Computed values

O vacancy with 2 H atoms added near the interface between orthorhombic Hf₀.₅Zr₀.₅O₂(100) and amorphous SiO₂, 5.7 Å deep in a-SiO₂, measured from interface 1 by TASK (remark: one site in one model; shallow levels aren't counted; includes a wider rearrangement of the stack) -> stable charge state with the Fermi level at the VBM of orthorhombic Hf₀.₅Zr₀.₅O₂ 2 e, most stable charge state for EF at the conduction band minimum of orthorhombic Hf₀.₅Zr₀.₅O₂ 0.00 e